Simulation summary

| Formula | Symmetry | Functional | V/N [A^3/atom] |
|---|---|---|---|
| Pb4SO3 | Pm, #6 | rVV10 | 23 |
| VNi2Ag | P4/mmm, #123 | HISS | 13 |
| NbIr2Al | Fm-3m, #225 | r2SCAN+rVV10 | 15 |
| Ti3Mn3Ir2RhSn3 | Imm2, #44 | PET-OMat-S (machine-learned potential) | 15 |